Compound	System	Functional	Remark	Result
splitting of Rh(CH₂CHCH)(CO)₂* into co-products Rh(CO)₂* and CH₂CHCH* on the (100) face of rhodium	-	rev-vdW-DF2	this method puts whole depositions too far uphill	reaction energy with each species adsorbed separately -0.27 eV
V_O–F pair near the amorphous HfO₂/1L WS₂ heterointerface	1.1 Å into the amorphous HfO2 from interface 1	r²SCAN+rVV10	one site in one model; the defect moves or rebonds away from this site; a lower structure may be missing; not checked against measurements	passivation reaction energy (negative = exothermic) with F₂ molecules as the reservoir, EF at mid-gap of monolayer WS₂ -4.21 eV; passivation reaction energy (negative if exothermic) from HF, releasing 1/2 H2 (Fermi level at mid-gap of monolayer WS2) -1.39 eV
non-crystalline In-Ga oxide of metal composition In:Ga = 2:1	O atom (bonded to 4 In; 3.03 Å from the defect) at an O vacancy with one H 4.3 Å away (charge -1; as H on metal; the missing O was bonded to 2 In and 1 Ga; the metals nearest to the vacant site are In at 1.8 Å, In at 2.0 Å, In at 2.2 Å, In at 2.3 Å and In at 3.8 Å)	DFT-r2SCAN	such values missed their lab check; a learned potential made the glass; it may ionize in a larger cell; metals trap two of the electrons, and in HSE06 such forms are almost never as stable as charge +1	oxygen-17 quadrupolar coupling C_Q 1.78 MHz; ηQ 0.75
gas-phase ligand-exchange reaction GaF₃ + GeH₄ → GaHF₂ + GeH₃F	-	ωB97X-D3(BJ)	-	ΔrS(298 K, 1 bar) 20.0 J/(mol K); ΣZPE(products) − ΣZPE(reactants) 0.8 kJ/mol